Simulation summary

| crystal | space group | case | functional | calculated E_gap [eV] |
|---|---|---|---|---|
| trigonal TaTi2SiC4 | P3m1, #156 | - | MS1 | 0.00 |
| hexagonal HfMnC | P-62m, #189 | -1.6% equibiaxial strain in (0001) | PBEsol+DMFT | 0.00 |